First-principles data

compound, symmetry, theory, remark, mixing energy relative to FeSbS and FeAsS in the P21/c structure [meV per atom]
Fe4Sb3AsS4, P1, HSE06, doubtful: it includes the strain energy of another functional's geometry, 18.86